Ti4NO (space group I41md, No. 109) was studied in DFT (r2SCAN), where its lattice parameter a equals 6.985 Å, its lattice parameter c equals 6.016 Å, its crystal density equals 5.011 g/cm^3, its mean nearest-neighbour distance equals 2.056 Å and its minimum interatomic distance equals 2.055 Å.
Within DFT (r2SCAN), TaNb5C6 (space group R32, No. 155) is found to have a lattice parameter a of 6.405 Å and a lattice parameter c of 13.32 Å.
Within DFT (r2SCAN), Zn2Hg3S2Te3 (space group Cm, No. 8) (remark: doubtful: the k-mesh, or the interpolation on it, may be too coarse) is found to have a lattice parameter a of 7.457 Å and a length of lattice vector b of 4.336 Å.
Within DFT (r2SCAN), silver at the palladium position in SrPdSi (space group P213, No. 198) (1/16 substitution) is found to have a lattice parameter a of 6.537 Å, a ⟨d_NN⟩ (dopant site, 3-fold coordination) of 2.460 Å and a volume change per atom of 0.442 %.